| Formula | Case | Functional | Remark | Result |
|---|---|---|---|---|
| an isolated pair of neutral O and Co atoms | lowest electronic state found, relative to the separate atoms | scalar-relativistic MP2 | not checked against measurements | two-body interaction energy at 0.125 Å separation 10452.1 eV; two-body interaction energy at 0.15 Å separation 7561.0 eV; two-body interaction energy at 0.2 Å separation 4286.1 eV; two-body interaction energy at 0.25 Å separation 2647.8 eV; two-body interaction energy at 0.3 Å separation 1756.9 eV; two-body interaction energy at 0.35 Å separation 1225.4 eV |
| oxygen-vacancy–hydrogen complex near the interface of an amorphous HfO2 film on amorphous In3GaZn2O8 | z = 0.5 Å into amorphous In3GaZn2O8, with z = 0 at interface 2 | HSE06 | one site in one model; the defect moves or rebonds away from this site; a lower structure may be missing; the passivant doesn't stay bonded at the defect; includes a wider rearrangement of the stack; not checked against measurements | H binding energy with EF at the valence band edge of a-In3GaZn2O8 (free-atom reference, positive = bound) 4.83 eV; detachment energy of hydrogen as a free atom when the Fermi level lies at midgap of amorphous In3GaZn2O8 3.70 eV; E_bind of H (isolated-atom reference, positive = stable against loss of the atom), EF at the amorphous In3GaZn2O8 CBM 2.57 eV |